At the DFT (PBE) level, a neutral K interstitial in potassium sodium chloride K2NaCl3 in P-3m1, no. 164 (-1.2% biaxial strain in the (0001) plane (cubic {111}), 24-atom supercell, referenced to the pure elements) shows a defect formation energy of 2.16 eV.
At the DFT (PBE) level, a neutral N monovacancy (next to 2 Ge and 2 Si) in GeN4Si2 in Imma, no. 74 (vs. pure elements, 28 atoms/cell) shows a defect formation energy of 3.62 eV.
According to DFT (PBE), a neutral Ge interstitial in ordered Ge0.25Si0.75 in R3m, no. 160 (+1% biaxial strain in the (0001) plane (cubic {111}), 52-atom supercell, Si-rich conditions) (remark: doubtful: it includes the strain energy of another functional's geometry) has a defect formation energy of 3.83 eV.
According to DFT-LDA, a neutral Mo monovacancy (next to 3 S and 3 Te) in ordered MoS0.5Te1.5 in P3m1, no. 156 (vs. pure elements, 24 atoms/cell) (remark: doubtful: it includes the strain energy of another functional's geometry) has a defect formation energy of 3.74 eV.
At the DFT (PBEsol) level, a neutral Si monovacancy (site 6 of 6) in CGeSi2 in Cm, no. 8 (vs. pure elements, 24 atoms/cell) shows a defect formation energy of 1.55 eV.
According to DFT (PBE), a neutral H interstitial in rutile VO2 in P42/mnm (24-atom cell, O-rich) (remark: doubtful: it includes the strain energy of another functional's geometry) has a defect formation energy of -0.09 eV.
At the DFT (PBEsol) level, a neutral Ti monovacancy in δ-titanium mononitride (32-atom supercell, N-rich conditions) shows a defect formation energy of 0.02 eV.
At the PW91 level, a neutral Ti monovacancy (site 4 of 5) in titanium nickel silicide Ti7NiSi8 in Cm, no. 8 (vs. pure elements, 32 atoms/cell) (remark: doubtful: it includes the strain energy of another functional's geometry) shows a defect formation energy of 2.96 eV.